Computed values

According to HSE06, monoclinic Hf4WO11 in #5 has a calculated band gap of 4.8 eV. According to HSE06, orthorhombic Li2TaNbO4 in #51 has a calculated band gap of 2.5 eV. According to HSE06, rhombohedral In3GaTeSe3 in #160 has a calculated band gap of 1.2 eV. According to DD-RSH-CAM with spin-orbit coupling, cubic Li3TaTe4 in #215 has a calculated band gap of 3.2 eV. At the GW (G₀W₀@r2SCAN) level, hexagonal WO2 in #194 (start: r²SCAN) shows a calculated band gap of 1.8 eV. According to r2SCANh, monoclinic Sr2LaGaV2O9 in #5 has a calculated band gap of 1.4 eV. According to HSE06, hexagonal Y2CF2 in #186 has a calculated band gap of 1.6 eV. At the HSE06 level, Hg2As3P in P212121 shows a calculated band gap of 0.8 eV.